r2SCAN meta-GGA run on InSb (F-43m) with Cd on 3.12% of the In sites (4.5×10²⁰ cm⁻³), periodic array of neutral dopants, at the undoped r2SCAN+rVV10 lattice (remark: the same calculation in HSE06 missed its lab check) finished: SOC-induced change in optical effective mass (undoped host, rigid bands, same hole concentration) = 25 %
LAK on r2SCAN geometries run on InGaZnO4 (amorphous, low density, 4.75 g/cm³), In atom (bonded to 5 O; 3.70 Å from the defect) at an O vacancy holding one H (charge -1; as H on metal; the missing O was bonded to 3 In; nearest metals In at 1.7 Å, In at 1.7 Å, In at 2.2 Å, Zn at 3.1 Å and Zn at 3.3 Å) (remark: such values missed their lab check, which had only other elements; a learned potential made the glass; it may ionize in a larger cell; metals trap two of the electrons, and in HSE06 such forms are almost never as stable as charge +1) finished: ¹¹⁵In NQCC (C_Q) = 403 MHz
r2SCAN-D4/SMD//B3LYP-D4 run on solution-phase reaction H2O2 + In(OH)2(NHInF2(H2O))(H2O) → InF2(OOH)(H2O) + In(OH)2(NH2)(H2O) (H2O solvent), 1 mol dm⁻³ in pure water, undissociated forms, no explicit solvent (remark: checked against only a few measurements) finished: ΔG of reaction (25 °C) = 21.7 kJ/mol
DD-PBE0 on HSE06 geometries run on wurtzite AlN in P63mc, Ca on Al's site next to O on N's site, charge +1, spin 1/2, about C1 symmetry, nucleus: Al with 4 N at 1.86 to 1.94 Å, 1.94 Å from the atom with the most spin (remark: the isotropic part lacks core polarization) finished: isotropic ²⁷Al HFCC = -21.7 MHz, b(²⁷Al) = (A∥ − A_iso)/2 = 1.04 MHz
PBEsol on rescaled r2SCAN geometries run on Al3Zr in I4/mmm, free-standing 2.8 nm thick (001) film, D023 structure, 19 atomic layers, both faces Al-terminated and cut 2.14 Å above the next Al/Zr layer (remark: not checked against measurements) finished: per-atom excess energy E_exc vs. bulk (0 K, extra atoms vs. Al metal) = 0.109 eV atom⁻¹, nominal-area surface energy γ (0 K, excess atoms at the chemical potential of bulk Al metal) = 1.43 J m⁻²
HSE06-D3(BJ)//r2SCAN+rVV10 run on hydroxylated monoclinic HfO2(-111), with 2.3 terminal OH and 2.3 bridging OH per nm², reaction O-H* + SiH2Me2 → O-SiHMe2* + H2 (first ligand exchange), in-plane supercell area of 1.31 nm² (remark: r2SCAN+rVV10 missed its lab check on barriers; a higher saddle may lie on the way; other bonds change too) finished: ΔE‡ relative to the adsorbed reactants = 0.90 eV, ΔETS (vs. separated reactants) = 0.05 eV, ΔE‡_rev (adsorbed products → TS) = 0.82 eV, overall activation energy (maximum energy increase from any state to any later state, including desorption) = 0.90 eV
r2SCAN-D4//ωB97X-D3(BJ) run on the gas-phase reaction Hf(CH3)2Cp2 + HOSiH2OSiH2OH → Hf(OSiH2OSiH2OH)(CH3)2Cp + CpH, path: direct proton transfer from the second OH; second reactant: a molecular model of a pair of neighbouring silanols; surface modeled: silica (remark: not checked against measurements; part of the path wasn't followed, so the barrier may be higher) finished: TS enthalpy at 298 K relative to separated reactants (singlet pathway, step 2 of 2) = 23.0 kJ/mol
r2SCAN meta-GGA run on θ-aluminum(III) oxide, hafnium–silicon complex (HfAl–SiAl), lowest-energy configuration for each charge state (remark: the supercell may bias an open shell's anisotropy; not checked against measurements) finished: lowest principal elastic dipole moment at charge -1 and EF = Ev (positive sign: defect expands the lattice) = 11.2 eV, intermediate principal value of the elastic dipole tensor (positive = expansive) for charge state -1, Fermi level at the VBM = 16.1 eV, highest principal component of the elastic dipole tensor, P_max (charge state -1, Fermi level at the valence band maximum, positive for expansion of the host) = 29.2 eV
ωB97M-V/C-PCM//B3LYP-D4 run on aqueous cleavage of the Ge-O bond of Ge(GeH3)3-OH (a cluster model of germanium) by HF2⁻, plus 3 explicit H2O, etchant conc. 1 M, proceeding associatively (remark: this method missed its lab check; the change with temperature is unreliable) finished: log10 k (Eyring, per bond, k in s⁻¹, 80 °C, 1 M etchant) = 4.7
HSE06 hybrid DFT run on an O vacancy with added 2 H near the interface of amorphous Al2O3 on ZnO(11-20), 0.5 Å into the amorphous Al2O3 from interface 1 (remark: one site in one model; a lower structure may be missing; the passivant doesn't stay bonded at the defect; includes a wider rearrangement of the stack; not checked against measurements) finished: binding energy (positive if bound) relative to 2 separate atoms of interstitial H 4.2 Å into the amorphous Al2O3 (Fermi level at the VBM of ZnO) = -4.72 eV
DFT-LDA run on anatase TiO2 with 1 Al for Ti and 1 V for Ti in 16 formula units, lowest arrangement found, stress-free, space group Pm, the ideal anatase cell's axes a ≤ b (remark: not checked against measurements; the cell is polar, so this may be a frozen ferroelectric's response; includes local shifts around the defects) finished: P_ionic from formal oxidation states = 2.8 μC/cm2
r2SCAN meta-GGA run on HfZrO4 in Pc, C on O's site next to interstitial H, on the O site with 1 Hf + 2 Zr neighbours at a mean 2.11 Å, net spin 0 μB at charge +3 and 1 μB at charge +2, in a metastable form at charge +2 (remark: it has rearranged away from the named sites; one charge is never the lowest (negative U); the host also self-traps holes; such barriers missed their lab check, and real ones can be far lower) finished: Eb,p (classical, CC diagram, q = +2 before capture) = 0.01 eV
r2SCAN meta-GGA run on S-for-Cu substitution at the (211) twin boundary in θ-CuAl2, solute coverage of one atom per 0.74 nm² (remark: not checked against measurements) finished: free-surface segregation energy from its most stable form, off the lattice sites beside an empty Cu site, in bulk CuAl2 (negative if bound) (solute at its most stable site on either fracture surface) = -3.12 eV
LAK on r2SCAN geometries run on amorphous In-Zn oxide (In:Zn = 1:3), O atom (bonded to 1 In and 3 Zn; 2.95 Å from the defect) at an O vacancy holding one H (charge +1; as H on metal; the missing O was bonded to 1 In and 3 Zn; nearest metals Zn at 1.8 Å, Zn at 2.0 Å, In at 2.4 Å, Zn at 2.5 Å and Zn at 3.0 Å) (remark: such values missed their lab check; a learned potential made the glass) finished: electric quadrupole coupling constant C_Q of the O-17 nucleus = -2.27 MHz
r2SCAN meta-GGA run on a-Ga-Zn-O (cation ratio Ga:Zn = 1:2), O atom (bonded to 4 Zn; 4.00 Å from the defect) at interstitial H (charge -1; as a hydroxyl; nearest metals Zn at 2.2 Å, Zn at 2.4 Å, Zn at 2.4 Å, Zn at 2.4 Å and Zn at 2.7 Å) (remark: such values missed their lab check; a learned potential made the glass; metals trap two of the electrons, and in HSE06 such forms are almost never as stable as charge +1; includes a lasting rearrangement of the glass) finished: electric quadrupole coupling constant C_Q of the O-17 nucleus = 3.66 MHz, EFG asymmetry parameter η = 0.27
HSE06 hybrid DFT run on O interstitial near the amorphous HfO2/amorphous Al2O3 interface, z = 1.7 Å into a-Al2O3 (z = 0 at interface 1), bonding neighbors: q = +2, 2 Al + 1 Hf, and q = -2, 3 Al (remark: one site in one model; its depth differs with its charge) finished: net spin moment of the cell at charge -1 = 1 μ_B, O–Al bond length, the shortest bond of the O atom, in charge state -1 = 1.901 Å, IAO charge of the O atom, charge state -1 = -0.52 e, largest local magnetic moment by Hirshfeld analysis, on O, charge state -1 = 0.70 μ_B
HSE06-D3(BJ)//r2SCAN+rVV10 run on Ge(100)-(2×1):H with one H per dimer atom, etch step (*Ge)2Ge(OH)2 + H2O(g) + H2O(g) → (*Ge)Ge(OH)3 + *GeH + H2O(g) (H2O breaking the Ge-Ge back bond, with a second H2O as the proton's relay; once the site has reacted with 1 H2O), simulation cell of 1.28 nm² (remark: r2SCAN+rVV10 missed its lab check on barriers) finished: reaction barrier measured from the adsorbed initial state = 2.45 eV, ΔETS vs. isolated reactants = 1.43 eV, ΔE‡_rev (adsorbed products → TS) = 1.41 eV
r2SCAN meta-GGA run on a-InGaZnO (In:Ga:Zn = 2:1:1), Zn atom (bonded to 4 O; 3.91 Å from the defect) at an O vacancy (charge 0; the missing O was bonded to 1 In and 2 Ga; nearest metals In at 1.6 Å, Ga at 1.7 Å, Ga at 2.2 Å, Zn at 3.4 Å and Zn at 3.5 Å) (remark: such values missed their lab check; a learned potential made the glass) finished: C_Q(⁶⁷Zn) = -18.8 MHz, EFG asymmetry parameter η = 0.35
rev-vdW-DF2 run on Cu substituting for one Al atom in the outermost atomic layer of Al-terminated NiAl(100) finished: vertical offset of Cu above the highest atoms of the clean substrate = -0.05 Å, displacement Δr of Cu from its nominal lattice site = 0.05 Å, Cu–Ni NN distance = 2.49 Å, Cu–Al NN distance = 2.76 Å, atoms-in-molecules (AIM) charge of copper = -0.24 e, maximum host-atom displacement = 0.10 Å
ωB97M-V//ωB97X-D3(BJ) run on the gas-phase dissociative electron attachment e⁻ + NbF4(NHtBu) → NbF4⁻ + NHtBu (remark: not checked against measurements) finished: thermodynamic threshold energy at 0 K = 1.61 eV
harmonic transition-state theory on RPBE//rev-vdW-DF2 run on dissociation of adsorbed MoOCl4 into MoCl4* and O* on Si-terminated Mo3Si(110) bearing 3.0 N(CH3)2 per nm², in-plane cell area 1.35 nm² (remark: the barrier may be too high, as the path starts above the reactants' lowest state; the saddle has no imaginary mode on a rigid slab; the layer rearranges into a higher form than its reference, and a lower one may exist; may be too fast, as any rise to the separated fragments isn't counted) finished: log₁₀ of the forward rate constant kf (s⁻¹) at 200 °C = 6.0, log₁₀ of the forward rate constant kf (s⁻¹) at 300 °C = 7.2, log₁₀ of the forward rate constant kf (s⁻¹) at 400 °C = 8.1, log10 of the unblocked reaction probability per gas-surface encounter at 300 °C (no blocking by the layer) = -4.7
RPBE//rev-vdW-DF2 run on OH* dissociation to H* and O* on the Al/Ru-terminated RuAl(110) surface (remark: not checked against measurements) finished: energy change of the surface reaction, each species adsorbed on its own = -0.53 eV
transition-state theory on PBEsol run on W adatom at a close-packed Nb(110) step (remark: the same calculation in r2SCAN+rVV10 missed its lab check on barriers; the adatom is metastable, as it's lower once it enters or rearranges the surface) finished: per-path rate constant for hopping along the foot of the step at 25 °C = 4000 s⁻¹, per-path rate constant for hopping along the foot of the step at 100 °C = 210000 s⁻¹, per-path rate constant for hopping along the foot of the step at 250 °C = 2e+07 s⁻¹, per-path rate constant for hopping along the foot of the step at 400 °C = 2.5e+08 s⁻¹
RPBE//rev-vdW-DF2 run on decomposition of surface-bound CH3CH2I to surface-bound CH2CH2I and H on Mo(110) with 3.6 coadsorbed PF3 per nm², in-plane cell area 1.12 nm² (remark: not checked against measurements) finished: energy change of the surface reaction, each species adsorbed on its own = 0.04 eV
BEEF-vdW on rev-vdW-DF2 geometries run on bare Ta(110) substrate, ordered monolayer of the amine C10H6F17N (R-NH2 → RNH2*, R = 1H,1H,2H,2H-perfluorodecyl), Γ = 3.26 molecules nm⁻², 1/cell (remark: not checked against measurements) finished: SAM formation energy per molecule vs the unfunctionalized surface and gas-phase precursor (negative if exothermic) = -1.65 eV, work function of the unfunctionalized surface = 4.99 eV
PBE0-D3(BJ)/SMD//B3LYP-D4 run on Ge-Ge scission by NH2O⁻(aq) (Ge model cluster: Ge(GeH3)2(OH)-GeH3), plus 3 explicit H2O, etchant conc. 1 M, proceeding associatively (remark: this method missed its lab check; ωB97M-V's barriers for Ge and SiGe are far above those from measured etch rates) finished: Gibbs energy of activation at 25 °C taken as the largest increase from the reactants or any preceding minimum = 82.2 kJ/mol, log10 k (Eyring, per bond, k in s⁻¹, 25 °C, 1 M etchant) = -1.6
LAK on r2SCAN geometries run on zinc-doped 3C-SiC (F-43m) with [Zn_C] = 7.6×10²⁰ cm⁻³ (1.56% of that sublattice), periodic charge-neutral doping, pristine r2SCAN lattice constants, SOC not included (remark: not checked against measurements) finished: computed mean energy of the lowest minority-spin impurity band in the gap above the valence band edge = 1.89 eV, computed low-energy edge of the first minority-channel impurity band in the forbidden gap, referenced to the valence band edge = 1.77 eV, computed upper edge of the lowest minority-spin in-gap impurity band above the VBM = 2.19 eV, occupancy f of the lowest minority-spin impurity band (IB) in the gap = 89 %, zinc share of the lowest minority-spin impurity-derived band in the band gap = 28 %, contribution from atoms neighbouring the Zn impurity to the lowest-lying minority-spin defect band in the gap = 32 %
LC-ωPBE-D3(BJ)/SMD//B3LYP-D4 run on wet-chemical oxidation of the Si-C bond of Si(OSiH3)(OH)2-CH3 (low-k organosilicate cluster model) by aqueous HO2⁻, 3 extra explicit H2O, [etchant] = 1 M, multistep oxidation pathway (remark: this method missed its lab check) finished: Gibbs energy of activation at 25 °C taken as the largest increase from the reactants or any preceding minimum = 158.9 kJ/mol, log10 k (Eyring, per bond, k in s⁻¹, 25 °C, 1 M etchant) = -15.0
r2SCAN meta-GGA run on NbAl3 in I4/mmm, D022 structure, in shear on (001) along [110], other stresses relaxed finished: true shear stress at a shear strain of 1.4% = 1.62 GPa, true shear stress at a shear strain of 3.5% = 4.04 GPa, true shear stress at a shear strain of 7% = 7.90 GPa, true shear stress at a shear strain of 10.5% = 11.5 GPa, true shear stress at a shear strain of 14% = 14.6 GPa, true shear stress at a shear strain of 17.5% = 16.9 GPa
HISS run on 4H-carborundum, oxygen–vacancy complex (OC–VC), C(h) and C(k) sites, total magnetization 1 μ_B (q = +1) and 0 μ_B (q = 0) (remark: such values missed their lab check) finished: Eem for electron capture at q = +1 (vertical, if radiative) = 1.05 eV, vertical optical ionization energy, electron to the conduction band, initial charge state 0 = 2.21 eV, vertical luminescence energy for valence-band hole capture, initial defect charge 0 = 1.47 eV, vertical absorption energy for exciting a valence band electron to the defect at charge +1 = 2.63 eV
rev-vdW-DF2 run on atomic chlorine on W(110), Cl coverage 1.8 atoms/nm², lowest-energy site finished: Cl vibrational frequency (lowest of three modes, frozen lattice) = 134 1/cm, vibrational wavenumber of Cl in the frozen host (intermediate mode of three) = 149 1/cm, highest of the three vibrational frequencies of Cl (host atoms fixed) = 244 1/cm
HSE06 on r2SCAN geometries run on a-In-Ga-O (cation ratio In:Ga = 1:2), O atom (bonded to 3 Ga; 3.30 Å from the defect) at an O vacancy holding one H (charge -1; as H on metal; the missing O was bonded to 3 In and 1 Ga; nearest metals Ga at 1.8 Å, In at 2.2 Å, In at 2.4 Å, In at 2.7 Å and Ga at 2.8 Å) (remark: such values missed their lab check; a learned potential made the glass; metals trap two of the electrons, and in HSE06 such forms are almost never as stable as charge +1; includes a lasting rearrangement of the glass) finished: electric quadrupole coupling constant C_Q of the O-17 nucleus = 4.08 MHz